Computed values

Task: estimate the r2SCAN meta-GGA result for Ta on Hf's site next to Y on Hf's site in HfZrO4 [Pc] (an ordered alloy, in its lowest form at each charge) (remark: not checked against measurements).
Answer: relaxation volume ΔV_rel of the -1 charge state, Fermi energy at the valence band edge 5.5 Å³ and charge-state -1 relaxation volume, Fermi level pinned to the conduction band edge 3.4 Å³

Q: What does ωB97X-D3(BJ) give for the bimolecular gas-phase abstraction step H + Ta(CH3)3Cl2 → Ta(CH2)(CH3)2Cl2 + H2?
A: The entropy of reaction at 298 K and 1 bar is 32.7 J/(mol K) and the ΔZPE_rxn is -8.1 kJ mol⁻¹.

Q: What does harmonic transition-state theory on optB88-vdW//rev-vdW-DF2 give for the reaction C2* → 2 C* on Al/Co-terminated CoAl(110) precovered with 6.6 AlCl per nm² (0.91 nm² cell) (remark: the same calculation in rev-vdW-DF2 missed its lab check on clean surfaces' barriers)?
A: The decadic logarithm of the forward rate coefficient in s⁻¹ at 200 °C is -11.8, the decadic logarithm of the forward rate coefficient in s⁻¹ at 300 °C is -7.5, the decadic logarithm of the forward rate coefficient in s⁻¹ at 400 °C is -4.5 and the log10 k_b (s⁻¹ per site, unit coverages) at 300 °C is -6.9.

Task: estimate the HSE06 hybrid DFT result for the point defect C_{i} in bromellite (beryllium oxide) (remark: a lower state may be missing; this method missed its lab check on levels).
Answer: ZPL (h⁺ capture at q = -1) 5.54 eV, structural relaxation energy after a defect of charge -1 captures a hole 1.74 eV, mean phonon energy ħω for hole capture at q = -1 111 meV, lower bound on the Huang–Rhys factor S for hole capture in charge state -1 15.8, classical nonradiative hole-trapping barrier (defect charge -1 before capture) 2.06 eV and vertical emission energy for radiative hole capture by the -1 state 3.79 eV

Q: What does ωB97M-V//ωB97X-D3(BJ) give for the gas-phase protolysis Co(EtCp)2 + CH3OH → Co(CH3O)(EtCp) + EtCpH (EtCpH: 1-ethylcyclopentadiene) (remark: this method missed its lab check on transition metals' reaction enthalpies)?
A: The molar reaction enthalpy Δ_rH at T = 298 K is 93.3 kJ mol⁻¹, the Gibbs free energy of the products relative to the reactants at 100 °C and 1 bar is 70.3 kJ mol⁻¹, the Gibbs free energy of the products relative to the reactants at 200 °C and 1 bar is 65.2 kJ mol⁻¹, the Gibbs free energy of the products relative to the reactants at 300 °C and 1 bar is 60.4 kJ mol⁻¹ and the Gibbs free energy of the products relative to the reactants at 400 °C and 1 bar is 55.8 kJ mol⁻¹.

Q: What does HISS give for V_N near the Al2O3/Al0.25Ga0.75N(0001) interface (depth 0.9 Å in Al0.25Ga0.75N, interface 2 = N-polar (000-1) Al0.25Ga0.75N meeting Al2O3, 1 Al + 3 Ga nearest neighbours) (remark: one site in one model; the defect moves or rebonds away from this site; includes a wider rearrangement of the stack; not converged with the cell's size; the same calculation in HSE06 missed its lab check)?
A: The +3/+1 trap level above the Al0.25Ga0.75N valence band edge is 1.75 eV.

Task: estimate the r2SCAN meta-GGA result for an O vacancy with added H near the interface of amorphous SiO2 on β-Ga2O3(-201) (1.0 Å into the β-Ga2O3 from interface 1) (remark: one site in one model; a nearby site is lower; a lower state of another sort isn't counted; the passivant doesn't stay bonded at the defect; the defect moves or rebonds away from this site; not checked against measurements).
Answer: energy gain on capture of a free H atom (positive if bound) without change of the charge state +2 3.88 eV

Task: estimate the HSE06 hybrid DFT result for the point defect Ge_{Zn} in MgZn3Se4 (magnesium zinc selenide) [P-43m] (ordered alloy, chemical potentials referenced to the elemental phases) (remark: not checked against measurements).
Answer: defect formation energy with E_F halfway between the VBM and CBM 2.37 eV, preferred defect charge q with the electron chemical potential at mid-gap 1 e, E_form at the VBM (q = +2) -0.14 eV, E_form at the VBM (q = +1) 1.05 eV and E_form at the VBM (q = 0) 2.44 eV